Simulation summary

According to ωB97M-V/SMD//B3LYP-D4 with no outer waters, [Ni(C2H3O2)3(H2O)3]- (solvent: water) (octahedral, triplet, ligand bound by 3 carboxyl O; ligand, in any protonation state: acetate) has an intrinsic atomic orbital charge on Ni of 1.36 e, a mean intrinsic atomic orbital charge per acetate ligand of -0.76 e, a mean intrinsic atomic orbital charge per water ligand of -0.03 e, an intrinsic atomic orbital charge on the most positive H of 0.414 e and a spin population on Ni of 1.77.